* surface step CH₃C(C)C(CH₃)O* + O* → CH₃C(C)C(CH₂)O* + OH* on the (0001) face of ruthenium: harmonic transition-state theory on optB88-vdW//rev-vdW-DF2 (remark: the same calculation in rev-vdW-DF2 missed its lab check on barriers; the barrier may be too low, as DFT didn't follow the whole path) log10 of the forward rate constant in site⁻¹ s⁻¹ at 200 °C and unit coverages -0.4, log10 of the forward rate constant in site⁻¹ s⁻¹ at 300 °C and unit coverages 1.8, log10 of the forward rate constant in site⁻¹ s⁻¹ at 400 °C and unit coverages 3.3, log10 of the site-normalized backward rate constant in s⁻¹ at unit coverages, 300 °C 7.0